Computed values

Q: What does r2SCAN+rVV10 give for Cs2MnSe2 [P42/m]?
A: The E_form is -1.23 eV/atom.

Task: estimate the DFT-r2SCAN result for Rh7CuGe8 [Pm].
Answer: E_form -0.49 eV/atom

Q: What does DFT-r2SCAN give for Ti3Si2N6 [R-3m] (spin polarisation off)?
A: The E_form is -1.54 eV/atom.

Task: estimate the r2SCAN+rVV10 result for RaBaCuScO3Te [P4/nmm].
Answer: E_form -2.60 eV/atom

Task: estimate the r2SCAN+rVV10 result for Si4TeBr6 [I-4].
Answer: E_form -0.55 eV/atom

Q: What does DFT-r2SCAN give for Sr3NiCu2 [C2/m]?
A: The E_form is -0.01 eV/atom.

Q: What does DFT-PBEsol give for CsCuSiTe2S [C222_1]?
A: The E_form is -0.47 eV/atom.

Q: What does DFT-r2SCAN give for ScVGe [P4/nmm]?
A: The E_form is -0.69 eV/atom.